First-principles data

We ran rev-vdW-DF2 on NbHfSe2Te2 (C2/m) and found that its density of states within about 0.2 eV of the Fermi level is 0.496 states/eV per atom.
When Ti2FeVMn4N2 (I4/mmm) is calculated with GGA-PBEsol, the density of states within about 0.2 eV of the Fermi level is 0.988 states/eV per atom and the largest spin moment on one atom is 0.512 μB.
We ran HSE06 hybrid DFT on CdAg2AuSc4 (R-3m) and found that its density of states within about 0.2 eV of the Fermi level is 0.539 states/eV per atom, its shear modulus (Hill average) is 41.36 GPa, its Young's modulus (Hill average) is 107.2 GPa, its elastic constant C11 is 153.1 GPa, its elastic constant C12 is 61.41 GPa and its elastic constant C13 is 46.77 GPa.
We ran rev-vdW-DF2 on Ga3As2Sb (Immm) and found that its density of states within about 0.2 eV of the Fermi level is 0.507 states/eV per atom.
When CuMgSb (P63/mmc) is calculated with WC+SOC, the density of states within about 0.2 eV of the Fermi level is 0.162 states/eV per atom.
We ran vdW-DF3-opt1 on Ta3W4 (R3m) and found that its density of states within about 0.2 eV of the Fermi level is 0.561 states/eV per atom.
We ran r²SCAN+SOC on InCuPd2 (P4/mmm) ((110) biaxial strain, ε∥ = +2%, ε⊥ = 0) and found that its density of states within about 0.2 eV of the Fermi level is 0.220 states/eV per atom.
When NbC (P-6m2) (uniaxial [0001] strain of +0.8%) is calculated with SCAN, the density of states within about 0.2 eV of the Fermi level is 0.804 states/eV per atom and the mean Fermi velocity is 3.695 10⁵ m/s.
We ran GGA-PBEsol on AlTi2N (P63/mmc) and found that its density of states within about 0.2 eV of the Fermi level is 0.462 states/eV per atom.
When Ba3Ag3AuIn2 (Cm) (+1% biaxial strain in the (100) plane, other dimensions held) is calculated with r2SCAN meta-GGA, the density of states within about 0.2 eV of the Fermi level is 0.625 states/eV per atom, the energy relative to the unstrained cell is 1.162 meV/atom and the mean in-plane stress, positive in tension is 0.775 GPa.
We ran vdW-DF3-opt2 on Ga2Ag3 (C2/m) and found that its density of states within about 0.2 eV of the Fermi level is 0.275 states/eV per atom.
In experiments on MnCo2Si (Fm-3m), the ordered moment is 3.6 μB (L21, for Mn). We ran DFT-LDA on Heusler MnCo2Si (Fm-3m) and found that its density of states within about 0.2 eV of the Fermi level is 0.391 states/eV per atom, its mean Fermi velocity is 4.181 10⁵ m/s, its spin polarisation near the Fermi level is 50.51 % and its largest spin moment on one atom is 2.780 μB.
We ran MS1 on Al5CuTi4 (P4/mmm) and found that its density of states within about 0.2 eV of the Fermi level is 0.638 states/eV per atom.
We ran r2SCAN meta-GGA on Rh6TiHf (P4/mmm) (-2.4% biaxial strain parallel to (001)) and found that its density of states within about 0.2 eV of the Fermi level is 0.862 states/eV per atom and its mean in-plane stress, positive in tension is -9.537 GPa.
We ran r2SCAN meta-GGA on Au3Co3Mn2 (Pmmm) (using the Mn2Pd3Au3 cell parameters) and found that its density of states within about 0.2 eV of the Fermi level is 0.528 states/eV per atom, its spin polarisation near the Fermi level is -51.89 % and its largest spin moment on one atom is 4.091 μB.
We ran AM05 on In2Co (Fm-3m) (using the PdIn2 cell parameters) and found that its density of states within about 0.2 eV of the Fermi level is 0.887 states/eV per atom, its mean Fermi velocity is 4.725 10⁵ m/s and its largest spin moment on one atom is 0.000 μB.